Compound	Space group	System	Functional	Result	measured
TaTe<sub>2</sub>	-	freestanding sheet	DFT (PBE)	lowest zone-center optical phonon frequency (negative if imaginary) 104.2 cm⁻¹	-
hexagonal ordered Hg<sub>0.5</sub>Zn<sub>0.5</sub>S	P6<sub>3</sub>mc	+2.4% strain along the [11-20] axis, no transverse cell relaxation	Stillinger-Weber (force field)	lowest zone-center optical phonon frequency (negative if imaginary) 34.01 cm⁻¹	-
YLuO3	P3m1	-	DFT (PBE)	lowest zone-center optical phonon frequency (negative if imaginary) 113.6 cm⁻¹; mean electronic dielectric constant ε<sub>∞</sub> 4.472; mean long-wavelength refractive index 2.115; optical birefringence (extraordinary minus ordinary) -0.044	-
monoclinic Zr<sub>3</sub>GeO<sub>8</sub>	Cm	-	SevenNet-0 (machine-learned potential)	lowest zone-center optical phonon frequency (negative if imaginary) -85.14 cm⁻¹	-
TiSiO4	F-43m	-	SevenNet-l3i5+D3(BJ) (machine-learned potential)	lowest zone-center optical phonon frequency (negative if imaginary) -37.63 cm⁻¹	-
tetragonal ordered Zr<sub>0.5</sub>Ti<sub>0.5</sub>O<sub>2</sub>	I-4m2	+1% strain along the [110] axis, no transverse cell relaxation	DFT (PBEsol)	lowest zone-center optical phonon frequency (negative if imaginary) -161.1 cm⁻¹	-
beta-cristobalite SiO<sub>2</sub>	I-42d	at 7.5 GPa	DFT (PBE)	lowest zone-center optical phonon frequency (negative if imaginary) 205.4 cm⁻¹; mean electronic dielectric constant ε<sub>∞</sub> 2.498	SiO2 (α-quartz, P3121) at ambient pressure: electronic permittivity 2.4
tetragonal YIn<sub>4</sub>N<sub>5</sub>	I4/m	-	DFT (PBEsol)	lowest zone-center optical phonon frequency (negative if imaginary) 134.4 cm⁻¹	-
orthorhombic GeSi<sub>5</sub>	Imm2	at 8 GPa	PET-OMat-S (machine-learned potential)	lowest zone-center optical phonon frequency (negative if imaginary) 109.5 cm⁻¹	-
t-HfO<sub>2</sub>	-	biaxial ε<sub>∥</sub> = -1%, (001) plane	DFT (PBE)	lowest zone-center optical phonon frequency (negative if imaginary) 80.46 cm⁻¹	-
trigonal Al<sub>2</sub>NP	P3m1	-	DFT (PBEsol)	lowest zone-center optical phonon frequency (negative if imaginary) 145.5 cm⁻¹	-
Si4Ge5C	R3m	-	GFN1-xTB (tight binding)	lowest zone-center optical phonon frequency (negative if imaginary) 44.36 cm⁻¹	-
orthorhombic Zr<sub>2</sub>Nb<sub>3</sub>CN<sub>4</sub>	Immm	-	MACE-MPA-0 (machine-learned potential)	lowest zone-center optical phonon frequency (negative if imaginary) -64.38 cm⁻¹	-
CdHgSe2	P3m1	-	DFT-LDA	lowest zone-center optical phonon frequency (negative if imaginary) 25.72 cm⁻¹	-
AlGa	P4/mmm	-	DFT (r2SCAN)	lowest zone-center optical phonon frequency (negative if imaginary) 140.1 cm⁻¹	-
orthorhombic PtAgCuIn	Pmmm	-	PET-OMat-S (machine-learned potential)	lowest zone-center optical phonon frequency (negative if imaginary) 69.34 cm⁻¹	-
monoclinic LiCaHSnO<sub>4</sub>	P2<sub>1</sub>	-	MACE-MPA-0+D3(BJ) (machine-learned potential)	lowest zone-center optical phonon frequency (negative if imaginary) 97.70 cm⁻¹	-
monoclinic S<sub>2</sub>SiO<sub>6</sub>	P2<sub>1</sub>/c	-	SevenNet-l3i5 (machine-learned potential)	lowest zone-center optical phonon frequency (negative if imaginary) 81.14 cm⁻¹	-
tetragonal Ag<sub>2</sub>Cd	I4/mmm	biaxial ε<sub>∥</sub> = +1.5%, (001) plane	DFT (PBEsol)	lowest zone-center optical phonon frequency (negative if imaginary) 122.3 cm⁻¹	-
3R-WS<sub>2</sub>	-	shear strain of +2.4% between the [1-100] and [0001] directions	PET-OMAD-S+D3(BJ) (machine-learned potential)	lowest zone-center optical phonon frequency (negative if imaginary) 288.0 cm⁻¹	-
monoclinic VNb	P2<sub>1</sub>/m	-	DFT (PBEsol)	lowest zone-center optical phonon frequency (negative if imaginary) 116.8 cm⁻¹	-
GeSiO4	Cmmm	+0.75% uniaxial strain along [100]	DFT (PBEsol)	lowest zone-center optical phonon frequency (negative if imaginary) 183.8 cm⁻¹; mean electronic dielectric constant ε<sub>∞</sub> 3.893	-
hexagonal MoN	P-6m2	same cell size and shape as NbN	AM05	lowest zone-center optical phonon frequency (negative if imaginary) 406.7 cm⁻¹	-
CuAu-ordered Ga<sub>0.5</sub>Al<sub>0.5</sub>N	P-4m2	biaxial ε<sub>∥</sub> = -1%, (001) plane	DFT (PBE)	lowest zone-center optical phonon frequency (negative if imaginary) 247.0 cm⁻¹	-
monoclinic ordered Ge<sub>0.125</sub>Si<sub>0.875</sub>	Pm	-2.4% strain applied along the [001] axis	Tersoff (force field)	lowest zone-center optical phonon frequency (negative if imaginary) 134.7 cm⁻¹	-
tetragonal Y<sub>2</sub>BiO<sub>2</sub>	I4/mmm	biaxial ε<sub>∥</sub> = +0.75%, (001) plane	PET-OMAD-S (machine-learned potential)	lowest zone-center optical phonon frequency (negative if imaginary) 58.31 cm⁻¹	-
trigonal AuCu<sub>2</sub>	P-3m1	-3% strain along the [0001] axis, no transverse cell relaxation	EAM (force field)	lowest zone-center optical phonon frequency (negative if imaginary) 89.94 cm⁻¹	-
BaPbZr2O6	Pmm2	-	DFT-LDA	lowest zone-center optical phonon frequency (negative if imaginary) 46.96 cm⁻¹; mean electronic dielectric constant ε<sub>∞</sub> 5.471	-
tetragonal CuInSe<sub>2</sub>	P-4m2	+2% strain applied along the [001] axis	optB88-vdW	lowest zone-center optical phonon frequency (negative if imaginary) 47.39 cm⁻¹	-
tetragonal RuAl<sub>2</sub>	I4/mmm	-	MACE-MPA-0 (machine-learned potential)	lowest zone-center optical phonon frequency (negative if imaginary) 228.6 cm⁻¹	-
tetragonal La<sub>2</sub>TiAlS<sub>6</sub>	P4/mmm	-	MACE-MPA-0 (machine-learned potential)	lowest zone-center optical phonon frequency (negative if imaginary) -72.01 cm⁻¹	-
rhombohedral TlBiS<sub>2</sub>	R-3m	biaxial ε<sub>∥</sub> = +1.5%, (0001) plane	PET-OMat-S (machine-learned potential)	lowest zone-center optical phonon frequency (negative if imaginary) 36.84 cm⁻¹	-